compound	space group	case	functional	result
rutile tin(IV) oxide	P4_2/mnm	(100) biaxial strain, ε = +0.75%	PBEsol	wavenumber of the lowest-lying optical phonon at the Brillouin zone centre (negative if imaginary) 106.8 cm⁻¹
Pd-Al-In compound Pd9AlIn2	Immm	(001) biaxial strain, ε = +1.6%	PBEsol	wavenumber of the lowest-lying optical phonon at the Brillouin zone centre (negative if imaginary) 58.55 cm⁻¹
Hg2Cd3S2Te3	Imm2	-	PET-MAD-S 1.6 (machine-learned potential)	wavenumber of the lowest-lying optical phonon at the Brillouin zone centre (negative if imaginary) 14.93 cm⁻¹
B4PAs2Sb	R3m	+0.5% biaxial strain in the (11-20) plane	r2SCAN	wavenumber of the lowest-lying optical phonon at the Brillouin zone centre (negative if imaginary) 94.32 cm⁻¹
Ca2Ta2O7 (calcium pyrotantalate)	P-1	-	PBEsol	wavenumber of the lowest-lying optical phonon at the Brillouin zone centre (negative if imaginary) 62.34 cm⁻¹; mean high-frequency relative permittivity 3.572; orientationally averaged refractive index in the long-wavelength limit 1.890
cesium sodium thallium fluoride Cs2NaTlF6	Fm-3m	-	B3LYP	wavenumber of the lowest-lying optical phonon at the Brillouin zone centre (negative if imaginary) 66.06 cm⁻¹
Zn-Ni-Cu compound ZnNi2Cu3	P6/mmm	-	HSE06	wavenumber of the lowest-lying optical phonon at the Brillouin zone centre (negative if imaginary) -95.10 cm⁻¹
W-Mo-Mn compound WMo2Mn	F-43m	-	MACE-MPA-0 (machine-learned potential)	wavenumber of the lowest-lying optical phonon at the Brillouin zone centre (negative if imaginary) 164.8 cm⁻¹
La-Ir-Ga compound LaIrGa3	I4mm	fixed LaNiGa3 cell	MACE-MPA-0 (machine-learned potential)	wavenumber of the lowest-lying optical phonon at the Brillouin zone centre (negative if imaginary) 65.92 cm⁻¹
ZnO (zinc monoxide)	P3m1	-	SevenNet-0 (machine-learned potential)	wavenumber of the lowest-lying optical phonon at the Brillouin zone centre (negative if imaginary) 55.52 cm⁻¹
Si7C	Amm2	fixed Ge7C cell	PET-OMat-S (machine-learned potential)	wavenumber of the lowest-lying optical phonon at the Brillouin zone centre (negative if imaginary) 114.0 cm⁻¹
SbOBr (antimonyl bromide)	P4/nmm	-	PBEsol+U	wavenumber of the lowest-lying optical phonon at the Brillouin zone centre (negative if imaginary) 35.78 cm⁻¹